Simulation summary

single indium atom on the (111) face of gold | transition-state theory on r2SCAN+rVV10 (remark: this method missed its lab check on barriers; only a scale, as the barrier is under 3 kT) | k<sub>hop</sub> per path along the easiest direction (T = 25 °C) 9.8e+10 s⁻¹ | k<sub>hop</sub> per path along the easiest direction (T = 100 °C) 1.6e+11 s⁻¹ | k<sub>hop</sub> per path along the easiest direction (T = 250 °C) 2.7e+11 s⁻¹ | k<sub>hop</sub> per path along the easiest direction (T = 400 °C) 3.7e+11 s⁻¹